First-principles data

PET-OMAD-S (machine-learned potential) predicts that Zr5Nb in Pmm2 has a formation energy of 0.06 eV per atom. WC gives Al<sub>3</sub>AsSb<sub>2</sub> in P3m1, #156 (on the lattice of Ga3AsSb2) a calculated smallest direct gap of 0.306 eV. DFT-PBE predicts that PbHfMoO<sub>6</sub> in F-43m, #216 (remark: doubtful) has a lowest optical phonon at the zone centre (negative if imaginary) of -80.29 cm⁻¹. DFT-PBE gives PbCdS2 in P3m1 (at 1 GPa) a lattice constant a of 4.219 Å, a lattice constant c of 7.773 Å, a density of 5.318 g/cm³, a mean distance to the nearest neighbour of 2.622 Å, a shortest distance from Pb to its first shell of neighbours of 2.773 Å and a longest distance from Pb to its first shell of neighbours of 3.076 Å. DFT (LDA) gives rhombohedral trinickel diselenide (-1.5% biaxial strain in the (0001) plane, other dimensions held) a lowest optical phonon at the zone centre (negative if imaginary) of 163.8 cm⁻¹. DFT-PBE gives Ti<sub>3</sub>PtSi<sub>4</sub> in Pm, #6 (-1% biaxial strain in the (001) plane) a calculated band gap of 0.00 eV. PBE0@PBE predicts that a 2D sheet of zirconium nitride chloride (ZrNCl) (-1.5% uniaxial strain in its plane, at right angles to a shortest lattice vector) has an ionization energy of 7.72 eV. Experiment gives unstrained GeTe (R3m) an optical gap of 0.8 eV (crystalline, approximate absorption edge, probably Burstein-shifted above the true gap). SCAN gives alpha-GeTe in R3m (+0.5% uniaxial strain along [11-20]) a calculated band gap of 0.38 eV.